DFT results

rev-vdW-DF2 run on splitting of surface-bound N2H4 into 2 surface-bound NH2 fragments on molybdenum(321) with a pre-existing chlorine coverage of 7.2 atoms per nm², simulation cell of 1.11 nm² in the surface plane (remark: this method missed its lab check on clean surfaces' barriers; any barrier to entering the layer is left out) finished: TS energy vs. gas-phase reactant = -1.25 eV
RPBE on r2SCAN geometries run on pristine Al(100) after an uptake of 12.6 Cl atoms nm⁻², recoil ejection of AlCl from the surface, kick along the outward normal to the group fragment of 1 Al and 1 Cl as a whole with ligands that it shared with its neighbours, which has 4 Al-Al and 1 Cl-Al bonds to the surface and whose Al lies 3.74 Å below the highest atom, 1.27 nm² cell at 0 K (remark: the same calculation in r2SCAN missed its lab check on differences between elements' cohesive energies) finished: frozen-atom removal energy (to take neutral fragment of 1 Al and 1 Cl far away with every atom frozen) = 2.66 eV
HSE run on rutile tin(IV) oxide, substitutional vanadium on the Sn site, spin state with total moment 1 μB for defect charge +2 and 0 μB for defect charge +1 (remark: the carrier changes its orbital on the way; from an extrapolated curve; such barriers missed their lab check, and real ones can be far lower) finished: activation barrier for capture of an electron at charge +2, Marcus model = 0.40 eV, classical h⁺ capture barrier (CCD curve crossing, q_initial = +1) = 0.25 eV, ΔE_b for h⁺ capture (Marcus), initial charge state +1 = 0.23 eV
r2SCAN + one-dimensional multiphonon theory with HSE06 coupling run on hexagonal lanthanum sesquioxide, substitutional Cu on the La site (Cu_La), spin state with total moment 1 μB for defect charge +1 and 0 μB for defect charge 0 (remark: it has rearranged away from the named sites; the same atoms are lower as another defect; the host also self-traps holes; from an extrapolated curve; such values missed their lab check badly, and real capture can be far faster) finished: direct non-radiative multiphonon capture cross-section for holes at 300 K, defect initially in charge state 0 = 8e-17 cm²
rev-vdW-DF2//r2SCAN+rVV10 run on clean Ge(001)-2×1, reaction SiH3CH3(g) → SiH3* + CH3* (dissociative adsorption; the two halves go to neighbouring atoms of two dimers in one row) at whichever two nearby dimer atoms give the lowest path (bare Ge and bare Ge), 2.56 nm² cell (remark: r2SCAN+rVV10 missed its lab check on barriers; a lower path may exist) finished: activation barrier from the adsorbed state = 1.47 eV, E_TS − E(separated reactants) = 1.05 eV, reverse barrier height E_b,rev = 1.94 eV, E_a,overall (largest energy increase from any state to a later one) = 1.47 eV
r²SCAN run on zinc-blende ZnSe [F-43m], Al on Zn's site next to In on Zn's site, charge 0, Cs symmetry, local vibrational mode: the 2nd highest of 3 finished: fraction of the mode's kinetic energy localized on the defect's Al atom = 0.81, kinetic energy fraction of the mode localized on the larger contributor of the 2 Se neighbors at 2.46 Å from the defect Al = 0.07, lesser of the fractional contributions to the mode kinetic energy from the 2 Se neighbours 2.46 Å away from the Al of the defect = 0.07, tilt of the defect Al atom's oscillation direction away from ⟨110⟩ = 0 deg
harmonic transition-state theory on r2SCAN+rVV10//rev-vdW-DF2 run on SiCl3CH2CHCH2(ads) → SiCl2CH2CHCH2(ads) + Cl(ads) on CoSi2(110) with mixed Co/Si termination (remark: the same calculation in rev-vdW-DF2 missed its lab check on barriers) finished: 200 °C forward rate constant, log10(k/s⁻¹) = 5.7, 300 °C forward rate constant, log10(k/s⁻¹) = 6.8, 400 °C forward rate constant, log10(k/s⁻¹) = 7.6, log10 of the backward rate constant in site⁻¹ s⁻¹ at 300 °C and unit coverages = -2.6, common logarithm of the reaction probability per molecule striking the surface from the gas at 300 °C = 0.0
HSE06+rVV10 on r2SCAN+rVV10 geometries run on one Pb adatom on free-standing monolayer 1H-MoS2 with a pore made by emptying the three S columns around one ring (remark: the same calculation in r2SCAN+rVV10 missed its lab check) finished: binding energy at the most stable site, relative to the free atom (positive = bound) = 4.55 eV, energy of the transition state for crossing the sheet, with the free atom as zero = -2.68 eV, most favourable site energy, adatom on the perfect sheet taken as zero = -3.45 eV, energy of the penetration transition state referenced to the adatom on the pristine sheet = -1.58 eV
r2SCAN ΔSCF on HSE06 geometries run on non-crystalline Al2O3 layer over a non-crystalline InGa3Zn2O8 underlayer, Zn atom (bonded to 4 O at 1.89 to 2.10 Å; 1.3 Å from the defect's centre; 2.1 Å into the amorphous InGa3Zn2O8 from the interface) at a Ga vacancy with added H (charge -2; 1.6 Å into the amorphous InGa3Zn2O8 from the interface) in a stack (remark: atoms' shifts narrowly missed their lab check; one small model of the interface; includes a wider rearrangement of the stack; atoms move off their sites) finished: Zn 2p binding energy shift relative to the average inside the defect-free amorphous InGa3Zn2O8 = -0.84 eV
HSE run on HfO2 [Pca21], Mg on Hf's site next to Ta on Hf's site, charge -2, spin 1/2, about C1 symmetry, nucleus: Hf with 7 O at 2.04 to 2.23 Å, 3.45 Å from the atom with the most spin (remark: hardly checked against measurements for such a metal; the electron may be partly the host's own; the isotropic part lacks core polarization) finished: A_iso(¹⁷⁷Hf) = 21.3 MHz, ¹⁷⁷Hf anisotropic hyperfine parameter b (A∥ = a + 2b) = -0.45 MHz
ωB97M-V/SMD//B3LYP-D4 with no outer waters run on aqueous [Ce(NO3)(H2O)8]³⁺, tricapped trigonal prismatic, singlet, ligand bound by 1 O; ligand, in any protonation state: nitrate finished: IAO partial charge of Ce = 1.53 e, IAO fragment charge of the NO3 ligand = -0.56 e, mean IAO fragment charge per aquo ligand = 0.25 e, net atomic charge of the most positive H from IAO population analysis = 0.443 e
DD-PBE0 run on substitutional F at the O site in a-InGaZnO with In:Ga:Zn = 2:1:2, parent site O, CN = 3: Ga (1.90 Å), In (2.04 Å), In (2.11 Å) (remark: a learned potential made the glass; not checked against measurements; one site in one model) finished: Fermi level, counted upwards from the conduction band minimum, at which the ion takes two electrons and parts into a neutral O vacancy and a distant ion (charge +1) = 0.16 eV
GGA-PBEsol run on hexagonal elemental ruthenium [P6_3/mmc], Cl randomly substituted for Ru, defect-to-lattice-site ratio 3.1:100 finished: typical d_NN(Cl–Cl) = 3.55 Å, typical shortest Cl–Ru distance for each Cl atom = 2.30 Å, typical d_NN(Ru–Ru) = 2.60 Å
r²SCAN run on hexagonal hafnium diboride [P6/mmm], C interstitial (C_i), most stable position, C coordination: 2 B finished: d_min(C-B) = 1.39 Å, separation of the carbon atom from the closest ideal C-neighboring boron lattice site = 0.90 Å
r2SCAN+rVV10 run on amorphous Hf2Si2O5N2, one triplet O2 molecule, at one cell's bottleneck, centred 1.77 Å from the nearest atom of the undisturbed glass, closest contact O to O 2.32 Å, at the transition state (remark: a learned potential made the glass; bonds of the glass change; the search can miss sites where the gas takes an electron or reacts; for the intact gas, which may also react with the glass; what the saddle joins is unconfirmed; the top is approximate, as no saddle converged) finished: highest harmonic frequency from the guest-only partial Hessian = 1520 cm^-1, 2nd highest harmonic eigenfrequency of the guest with the glass immobilised = 360 cm^-1, 3rd highest harmonic frequency from the guest-only partial Hessian = 350 cm^-1, 4th highest harmonic vibrational wavenumber of the guest in the rigid glass = 220 cm^-1, 5th highest harmonic vibrational wavenumber of the guest in the rigid glass = 150 cm^-1
LAK on r2SCAN geometries run on silicon (space group Fd-3m) substitutionally doped with titanium to 3.9×10²⁰ atoms/cm³ (0.781 atomic percent), periodically repeated neutral dopants, lattice constants fixed at the undoped r2SCAN values, no SOC (remark: not checked against measurements) finished: centre of the Ti d level in the conduction band measured from the top of the valence band = 1.53 eV, lowest energy of the titanium d level in the conduction band, referenced to the top of the valence band = 1.04 eV, maximum energy of the Ti d band within the conduction band (VBM = 0) = 2.18 eV, occupied fraction of the conduction-band titanium d level = 0.0 %, Ti character of the Ti d level in the conduction band = 51 %
r²SCAN run on diffusion of the Ru self-interstitial along the coincidence interface of RuAl(110) with N-terminated TiN(111), 13:21 supercell match, relative rotation 11.3°, with the strain (1.7% and -1.2%) applied to TiN (remark: this method missed its lab check; an idealized interface; metastable, as the host can rebuild around the defect) finished: defect segregation energy, E_seg, from the RuAl bulk to the boundary (negative for attraction) = -1.22 eV
rev-vdW-DF2 run on bare GaN(10-10), ordered monolayer of the phosphonic acid C11H23O3P (R-PO(OH)2 → RPO3H* + H*, R = undec-10-enyl, H* on a surface anion), 2.43 molecules per nm², 2 per cell (remark: not checked against measurements; protons moved, so the layer isn't quite the equation's product) finished: energy change per molecule on reaction of the gas with the uncoated surface (negative if energy is released) = -5.81 eV, monolayer formation energy per unit area from the uncoated surface and the gas (negative if favourable) = -14.1 eV/nm²
HSE run on β-trisilicon tetranitride, C–C complex (C_Si–C_Si), net spin moment: 0 μB for charge 0, 1 μB for charge -1, metastable defect configuration for charge 0 (remark: one charge is never the lowest (negative U); the pair isn't bound at some charges; such values missed their lab check) finished: PL band width W(0 K) for electron capture by the 0 state = 0.63 eV, PL FWHM (0 K, hole capture, initial charge -1) = 0.69 eV
PBE0-D3(BJ) on r2SCAN+rVV10 geometries run on fluorosilicate glass (SiOF) with 7% F (modelled as Si36F8O68), reaction Si-O + HBr → Si-Br + H-O of one molecule with one Si-O bond, at one 1.62 Å bond picked for a low transition state, with the attacked Si bonded to 1 F and 3 O, and the leaving O to 2 Si at an angle of 122° to the bond (remark: barely checked against measurements; the glass is a bond-switching model; probably about 0.2 eV too low, to judge by coupled cluster on molecules; the attacked bond doesn't fully break) finished: barrier height ΔE‡ relative to the infinitely separated molecule and glass = 0.99 eV, reaction barrier measured from the molecule's most stable state beside the bond = 0.94 eV
LDA on r2SCAN+rVV10 geometries run on short-circuited W(110)/wurtzite AlN(0001)/W(110) capacitor, 8 cation planes thick, bcc W strained to fit the film, abrupt single-domain model, polarized from bottom to top, with one N vacancy in the layer of cation plane 4 from the bottom, one per 42 Å², neutral cell (remark: not checked against measurements) finished: uncorrected energy cost of creating a vacancy, taking N2 at 0 K as the reference state = 5.90 eV
r²SCAN run on amorphous multicomponent oxide with In, Ga and Zn cations in a mole ratio of 3:2:1, O atom (bonded to 2 In, 1 Ga and 1 Zn; 3.34 Å from the defect) at an O vacancy (charge +2; the missing O was bonded to 4 In; nearest metals In at 2.3 Å, In at 2.5 Å, In at 2.6 Å, In at 2.9 Å and In at 3.2 Å) (remark: such values missed their lab check; a learned potential made the glass) finished: NQCC C_Q for ¹⁷O = -2.68 MHz, quadrupolar asymmetry = 0.78
ωB97M-V/SMD//B3LYP-D4 run on the aqueous oxidation of the Si-Si bond of Si(NH2)3-SiH3 (a cluster model of silicon-rich nitride) by H2O2, 3 further explicit waters, etchant at 1 mol/L, multistep oxidation (remark: this method missed its lab check) finished: gas-phase ΔE_el part of the activation Gibbs energy at 25 °C = -33.0 kJ mol⁻¹, implicit solvation contribution to the free energy barrier at 25 °C = 16.9 kJ mol⁻¹, zero-point component ΔE_ZPE of the Gibbs activation energy at 25 °C = 10.3 kJ mol⁻¹, thermal enthalpy contribution to the Gibbs free energy of activation at 25 °C = -1.8 kJ mol⁻¹, entropy correction (-TΔS) to the Gibbs activation energy at 25 °C = 55.8 kJ mol⁻¹
GGA-PBEsol run on a single Pd adatom on Rh(110) finished: energy change when the adatom swaps with a surface atom = 0.418 eV
r2SCAN+rVV10 run on cubic ordered AlSb0.75As0.25 [P-43m], substitutional Ni on the Al site (Ni_Al), chemically ordered alloy (remark: this charge state isn't settled) finished: shortest Ni–As bond length, q = +1 = 2.35 Å, displacement of Ni from the lattice site in charge state +1 = 0.13 Å, shortest Ni–As bond length, q = 0 = 2.37 Å, displacement of Ni from the lattice site in charge state 0 = 0.08 Å
HSE run on diamond cubic Si [Fd-3m], Bi on Si's site next to C on Si's site, net spin 0 μB at charge +1 and 1 μB at charge 0 (remark: such barriers missed their lab check, and real ones can be far lower) finished: activation barrier for capture of an electron at charge +1, Marcus model = 0.01 eV, classical h⁺ capture barrier (CCD curve crossing, q_initial = 0) = 0.12 eV, ΔE_b for h⁺ capture (Marcus), initial charge state 0 = 0.27 eV
r2SCAN+rVV10 run on hydroxylated α-quartz SiO2(10-10) with 7.6 vicinal silanols nm⁻², etch step (*O)2Si(OH)2 + H2O(g) → (*O)Si(OH)3 + *OH (H2O breaking the Si-O back bond, with a neighbouring group of the surface as the proton's relay; once the site has reacted with 1 H2O), periodic slab with a lateral area of 1.31 nm² (remark: charges from the smooth valence density) finished: total Bader charge Q of the gas-derived atoms in the TS structure = -0.03 e, Σq_Bader (gas-derived atoms, products adsorbed) = -0.09 e
r²SCAN run on Zn2SnO4 (P4122) with Ti at 1.5×10²¹ cm⁻³ on 12.5% of Sn sites, periodically repeated neutral dopants, lattice constants fixed at the undoped r2SCAN values, no SOC (remark: not checked against measurements) finished: average energy of the lowest Ti d-like level in the conduction band referenced to the VBM = 3.50 eV, bottom of the first Ti d level in the conduction band relative to the valence band top = 3.30 eV, lowest Ti d conduction-band resonance, upper edge above the VBM = 3.84 eV, filling of the lowest Ti d level in the conduction band = 0.0 %, Ti-projected weight of the lowest Ti d state in the conduction band = 78 %
RPBE//r2SCAN+rVV10 run on six-coordinate site of α-AlF3(01-12), ligand transfer F* + B(CH3)3 → CH3* + BF(CH3)2, which hands CH3 to a top Al atom (originally bonded to 6 F), lateral cell area of 1.92 nm² (remark: r2SCAN+rVV10 missed its lab check on barriers; a higher saddle may lie on the way; a more strongly bound state lies off this path; the saddle may be that of another motion) finished: overall activation energy with desorption included, taken as the largest climb from any state to a later one = 1.32 eV
HSE run on cubic diamond (carbon), Cl substitutional (Cl_C), spin state with total moment 2 μB for defect charge -1 and 1 μB for defect charge -2 (remark: such values missed their lab check) finished: Franck–Condon relaxation energy in charge state -1 after a vertical transition from charge state -2 = 0.18 eV, S_HR in charge state -1, from the geometry of charge state -2 = 2.4, effective mode energy in charge state -1, one-dimensional -1/-2 configuration coordinate = 73 meV, Franck–Condon relaxation energy in charge state -2 after a vertical transition from charge state -1 = 0.18 eV, S_HR in charge state -2, from the geometry of charge state -1 = 2.4, effective mode energy in charge state -2, one-dimensional -1/-2 configuration coordinate = 76 meV
r2SCAN with half a core hole run on amorphous oxide of In and Zn in the atomic ratio 2:1, O atom (neighbours Zn at 1.88 Å (which has 4 O), Zn at 2.01 Å (5 O), In at 2.12 Å (6 O); 2.95 Å from the defect) at an O vacancy (charge +2; the missing O was bonded to 2 In and 1 Zn; nearest metals In at 2.1 Å, Zn at 2.4 Å, In at 3.0 Å, Zn at 3.0 Å and In at 3.2 Å), 1 eV broadening applied, energy calibrant: measured ZnO peak (remark: such values missed their lab check; a learned potential made the glass; includes a lasting rearrangement of the glass) finished: oxygen K-edge XAS onset (0.25 Mb cross-section threshold) = 530.84 eV, absorption-weighted mean photon energy ⟨E⟩ at the O K edge from 528 to 548 eV = 538.57 eV, O K-edge NEXAFS peak position (1st of 4) = 534.1 eV, O K-edge XAS peak position (peak 2 of 4) = 536.6 eV, O K-edge XANES peak position (peak 3 of 4) = 539.0 eV, location of the 4th of 4 maxima in the O K-edge absorption cross-section = 544.4 eV
rev-vdW-DF2 run on CH2CHNCH2 adsorbate on NiAl(100), Al-terminated (remark: this method missed its lab check) finished: E_ad (negative = bound) = -3.40 eV, formation energy relative to CH4(g), NH3(g) and H2(g) = 1.62 eV